PBEsol on rescaled r²SCAN geometries run on Rh in Fm3̄m, cubic, substitutional-interstitial Al-H pair (Al on the Rh site), supercell with 108 lattice sites (remark: not checked against measurements; only an order of magnitude, with no vibrational entropy) finished: log10 of the equilibrium association constant K = [XY]/([X][Y]) in dilute solution at 100 °C (pair and free-solute concentrations per host atom) = 1.9, log10 of the equilibrium association constant K = [XY]/([X][Y]) in dilute solution at 400 °C (pair and free-solute concentrations per host atom) = 1.7
r²SCAN+rVV10 run on surface-hydroxylated m-ZrO₂(1̄11) (4.5 OH_br/nm²), N atom (in C12H29N3Ta; bonded to 2 C and Ta; N-C 1.47 to 1.48 Å, N-Ta 2.03 Å) of the adsorbed product of the step O-H* + Ta(NtBu)(NEt2)3 → O-Ta(NtBu)(NEt2)2* + HNEt2, adsorbate coverage of 0.75 per nm² (remark: the product may have lower forms) finished: height above the topmost non-hydrogen atom of the adsorbate-free surface = 1.5 Å
r²SCAN+rVV10 run on NH₂-terminated α-cristobalite SiO₂(101) at 4.9 NH₂ nm⁻², etch step (*O)SiF3 + HF(g) + H2O(g) → *OH + H2O(g) + SiF4(g) (HF breaking the last Si-O back bond, with H2O as the proton's relay; once the site has reacted with 2 HF), A_cell = 1.63 nm² (remark: a proton is already shared or passed in the adsorbed state; the surface is metastable, as it has a lower form) finished: ZPE contribution to E_coads of both molecules before reaction = 0.14 eV
optB88-vdW//rev-vdW-DF2 run on bond cleavage in HCHO* yielding CH₂* and O* on the (111) facet of Ir after preadsorption of 1.9 C5H4Et per nm², slab cell with a surface area of 1.61 nm² (remark: the same calculation in rev-vdW-DF2 missed its lab check on clean surfaces' barriers) finished: activation energy (E_a) relative to the adsorbed reactant state = 0.95 eV
rev-vdW-DF2 run on bare Al(111), ordered monolayer of the carboxylic acid C9H18O2 (R-COOH → RCOO* + ½ H2, R = octyl), 4.15 molecules per nm², 2 per cell (remark: this kind of calculation missed its lab check; such tilts were far too large) finished: tail tilt ⟨θ⟩ from the surface normal = 43.5 °
DD-r²SCAN run on GaN, pair made of a Sc-on-Ga substitution and a Li-on-Ga substitution, net spin moment: 2 μB for charge 0, 1 μB for charge -1 (remark: the spin is unsure; such values missed their lab check) finished: E_em for electron capture at q = 0 (vertical, if radiative) = 2.05 eV, E_abs for hole photoemission to the valence band from q = 0 (vertical) = 1.64 eV
DD-RSH-CAM run on Ga3AlP4 in P-43m, Si on Al's site, an ordered alloy (remark: this method missed its lab check) finished: most positive stable charge state = 1 e, lowest stable net charge = 0.00 e
rev-vdW-DF2 run on clean Si₀.₅Ge₀.₅(001)-2×1, band of the Si-Si stretch of SiH2 bonded to two Si (mixed with the Si-Si stretch of SiH3 bonded to Si; one mode per cell) at the reacting site after the step Si2H6(g) → Si2H5* + H* (at the two atoms of one dimer (bare Si and bare Si)), 2.5 nm² per periodic cell (remark: the product may have lower forms) finished: mean length of the bonds involved in the stretch = 2.347 Å
PBEsol with a finer k-mesh on r²SCAN+rVV10 geometries run on short-circuited TiN(111)/wz-Al₀.₆₇Sc₀.₃₃N(0001)/TiN(111) heterostructure with each electrode terminated by its Ti plane, 8 cation planes thick, ordered alloy with zigzag chains of the rarer cation, rock-salt TiN strained to fit the film, abrupt single-domain model, with W in place of the metal of the electrode's first plane at its top interface, at the bottom electrode (remark: the same calculation in r2SCAN+rVV10 missed its lab check; the electrode is strained by up to 5.6%; an electrode reconstructed; includes any change in the interface's bonding) finished: change in the interfacial barrier E_C − E_F on ferroelectric switching (P away from minus toward the electrode) = -0.92 eV
HSE06 hybrid DFT run on As vacancy near the pseudomorphic In₀.₅Al₀.₅As/In₀.₅Ga₀.₅As(001) interface, 9.5 Å into the In0.5Ga0.5As from interface 2, at a site bonded to 2 Ga + 2 In, Fermi level at the VBM of In0.5Ga0.5As, against grey As (remark: one site in one model; not converged with the cell's size; not checked against measurements) finished: ΔE_f, charge state -1 = 3.53 eV
HSE06 ΔSCF run on SiO₂-on-Si(001) system compressed by 1.5% along both in-plane axes, Si atom (bonded to 3 Si at 2.36 to 2.38 Å; 0.0 Å from the defect's centre; 0.5 Å into the Si from the interface) at a Si dangling bond (backed by three Si) (charge -1; 0.5 Å into the Si from the interface) in a stack (remark: atoms' shifts narrowly missed their lab check; one small model of the interface; the frozen core made Si's shifts 12% too large in test molecules) finished: Si 2p core-level shift relative to the same atom in the defect-free structure = -1.56 eV
PBEsol on HSE06 geometries run on monoclinic HfO2 in P21/c, Sn on Hf's site next to Zr on Hf's site, charge -1, spin 1/2, about C1 symmetry, nucleus: O with 3 Hf at 2.12 to 2.19 Å and 1 Sn at 2.31 Å, 2.31 Å from the atom with the most spin (remark: this charge is never the stable one) finished: isotropic ¹⁷O HFCC = -86.6 MHz, ¹⁷O dipolar hyperfine coupling T (A∥ = a_iso + 2T) = -11.0 MHz, quadrupolar coupling constant χ of oxygen-17 = -1.02 MHz, Voronoi atomic spin population ρ = 0.089 electrons
HSE06 hybrid DFT run on pseudomorphic Al₀.₂₅Ga₀.₇₅N/GaN(0001), Ga atom (bonded to 3 N at 1.94 Å; 2.0 Å from the defect's centre; 3.5 Å into the Al0.25Ga0.75N from the interface at the N face (000-1) of GaN) at an N vacancy (charge +1; 4.1 Å into the Al0.25Ga0.75N from the interface at the N face (000-1) of GaN) in a stack (remark: one small model of the interface; the alloy is an ordered stand-in) finished: Ga IAO charge (ground state) = 0.68 e
RPBE//rev-vdW-DF2 run on the reaction AlH2* + CuI* → AlH2I* + Cu* on Al/Cu-terminated θ-CuAl2(101) finished: activation energy relative to the separately adsorbed reactants = 0.19 eV
r²SCAN + T-matrix and Boltzmann transport run on α-Al₂O₃ in R3̄c, rhombohedral, vanadium-on-Al substitution, neutral charge state, spin moment 2 μ_B, defect density 1×10²⁰ cm⁻³ (remark: this method missed its lab check; leaves out scattering by the defect's spin or reorientation) finished: κ_lat perpendicular to c at 300 K = 35.7 W/(m·K), lattice thermal conductivity along the c axis at 300 K = 36.6 W/(m·K)
rev-vdW-DF2 run on elementary step AlH(CH₃)₂* + RuCl₂(CO)₃* → AlH(CH₃)₂Cl* + RuCl(CO)₃* on Al/Ru-terminated RuAl(110) (remark: this method puts whole depositions too far uphill) finished: Δ_rE for separately adsorbed species = -0.24 eV
RPBE on rescaled rev-vdW-DF2 geometries run on H diffusion into the Ru(101̄1) surface, weakest-bound atom of a 15.1 atoms/nm² H adlayer (10 per supercell), from its preferred adsorption site to its preferred subsurface site in the top 2.15 Å, others still adsorbed (remark: not checked against measurements; the saddle leads to a state with another adatom moved) finished: overall electronic energy barrier (w/o ZPVE) = 1.22 eV
HSE06 hybrid DFT run on zinc-blende AlAs in F-43m, C migration by the interstitial mechanism, path: the lowest for long-range travel, charge -2 (remark: not checked against measurements) finished: E_m = 0.99 eV
PBEsol on HSE06 geometries run on AlN, pair made of an Al vacancy and a Sc-on-Al substitution, charge -1, spin 1, about Cs symmetry, nucleus: N with 4 Al at 1.88 to 1.90 Å, 2.9 Å from the atom with the most spin, mean of 2 alike finished: a_iso(¹⁴N) = 1.30 MHz, nitrogen-14 anisotropic hyperfine parameter (A∥ − a)/2 = 1.22 MHz, ¹⁴N NQCC = -0.03 MHz, Voronoi atomic spin population ρ = 0.044 electrons
r2SCAN meta-GGA run on Ge, pair made of O at an interstitial site and a substitutional N dopant, at the measured lattice, charge 0, C1 symmetry, local vibrational mode: the highest of 4, an asymmetric Ge-O-Ge stretch (remark: the cell may be too small) finished: harmonic ¹⁶O → ¹⁸O isotope shift for the defect O atom = -42.8 cm-1
ωB97M-V on a saddle from the learned potential OrbMol-v2 run on the gas-phase reaction MoO2Br2 + Si(NH2)3 → MoOBr2 + Si(O)(NH2)3, second reactant: a molecular model of a K centre, which is a threefold Si with an unpaired electron; surface modeled: silicon nitride (remark: not checked against measurements; DFT didn't confirm this saddle) finished: transition-state electronic energy relative to the separated reactants (doublet path, step 2 of 2) = 43.1 kJ/mol
RPBE//rev-vdW-DF2 run on splitting of Ti(C₆H₆)₂* into Ti(C₆H₆)* + C₆H₆* on the mixed silicon/titanium-terminated Ti₅Si₃(0001) surface (remark: this method puts whole depositions too far uphill; the program warned about an electronic state) finished: Δ_rE for separately adsorbed species = -1.17 eV
r²SCAN+rVV10 run on shorted capacitor of polar (Pca21) Hf0.5Zr0.5O2 (001) on Ti-ended TiN(111) and under Au(111), 8 cation planes thick, ordered alloy, rock-salt TiN and fcc Au strained to fit the film, abrupt single-domain model, polarization counted from cubic fluorite, polarized toward the top interface (remark: not checked against measurements; an electrode reconstructed) finished: bulk-normalized out-of-plane polarization at the film's midplane = 136 %
r²SCAN+rVV10 run on O vacancy near the interface of amorphous SiO₂ on single-layer MoS₂, 4.1 Å deep in amorphous SiO₂ from interface 1, site coordinated to 2 Si, E_F = 0 measured from the VBM of 1L MoS₂, molecular O₂ reference (remark: one site in one model; not checked against measurements) finished: ΔE_f, charge state +1 = 7.40 eV, ΔE_f, charge state 0 = 5.40 eV
rev-vdW-DF2 run on SiH₂OH(ads) → SiH₂(ads) + OH(ads) on Mo/Si-terminated t-MoSi₂(110) (remark: this method missed its lab check) finished: activation energy (E_a) relative to the adsorbed reactant state = 0.68 eV
r2SCAN meta-GGA run on interstitial Cr in amorphous InGaZnO₄, charge state q = +4, lowest-energy site per supercell, averaged over supercells (remark: this method missed its lab check; a learned potential made the glass) finished: d_NN of Cr = 1.77 Å
LAK on r²SCAN geometries run on amorphous multicomponent oxide with In, Ga and Zn cations in a mole ratio of 1:4:1, Ga atom (bonded to 6 O; 3.79 Å from the defect) at an O vacancy (charge +2; the missing O was bonded to 3 In and 1 Ga; nearest metals In at 2.4 Å, In at 2.5 Å, In at 2.5 Å, Ga at 2.5 Å and Ga at 3.2 Å) (remark: such values missed their lab check; a learned potential made the glass; includes a lasting rearrangement of the glass) finished: C_Q (e²qQ/h) of ⁷¹Ga = -6.5 MHz
r2SCAN meta-GGA run on amorphous In-Zn-O with In:Zn = 2:1, O atom (bonded to 3 In and 1 Zn; 3.25 Å from the defect) at interstitial H (charge -1; as a hydroxyl; nearest metals Zn at 2.3 Å, Zn at 2.4 Å, Zn at 2.7 Å, In at 2.7 Å and In at 3.0 Å) (remark: such values missed their lab check; a learned potential made the glass; it may ionize in a larger cell; metals trap two of the electrons, and in HSE06 such forms are almost never as stable as charge +1; the sign means little, as η is near 1) finished: ¹⁷O quadrupole coupling C_Q (eQV_zz/h) = 1.92 MHz, asymmetry parameter of the nuclear quadrupole interaction = 0.97
PBEsol on rescaled r²SCAN geometries run on Cu3Al in Pmmn, free-standing 0.42 nm thick (100) film, with the a axis shorter than b, 2 atomic layers finished: Fermi-level DOS per atom = 0.428 states/(eV atom)
rev-vdW-DF2//r²SCAN+rVV10 run on fluorinated anatase TiO₂ (001) surface bearing 4.7 terminal F/nm², after 0.8 O/nm² were each substituted by 2 F, removal of one surface atom as TiF4(g), 1.28 nm² slab cell (remark: not checked against measurements; a rebuilt layer, which a real surface needn't reach; an upper bound) finished: lowest-energy removal cost among the sites examined, any ligands taken off the surface = 4.39 eV
HSE06 hybrid DFT run on rhombohedral perovskite LaAlO₃, Sr-on-La substitution, ground-state structure at each charge state q (remark: rough, as the host's stress is far from linear; the supercell may bias an open shell's anisotropy; not checked against measurements) finished: lowest principal elastic dipole moment at charge 0 (positive sign: defect expands the lattice) = -3.0 eV, intermediate eigenvalue of the elastic dipole tensor in charge state 0 (positive for lattice expansion) = 2.1 eV, largest eigenvalue of the defect force-dipole tensor at charge 0 (positive when the defect expands the lattice) = 3.3 eV
HSE06 hybrid DFT run on polar orthorhombic (Pca21) Hf0.5Zr0.5O2 with Ga on 6.25% of the cation sites and P on 6.25% of the cation sites, stress-free, one quasi-random Hf14Zr14Ga2P2O64 cell, single domain, axis 1 the long one and 3 along the polarization as counted from fluorite (remark: not checked against measurements) finished: stiffness matrix element C11 = 246 GPa, stiffness matrix element C22 = 322 GPa, stiffness matrix element C33 = 334 GPa, stiffness matrix element C23 = 125 GPa, stiffness matrix element C13 = 86 GPa, stiffness matrix element C12 = 90 GPa